[DFT-r2SCAN] Sr3Ag2Ge3 (space group Cmcm): calculated band gap Eg = 0.0 eV
[DFT-HSE06] CaB2O4(I): calculated minimum direct energy gap = 7.20 eV, density = 2.67 g/cm³, energy above the lowest-energy combination of other phases = 24 meV per atom [measured: density 2.715 g/cm³ (single crystal, X-ray density, X-ray diffraction)]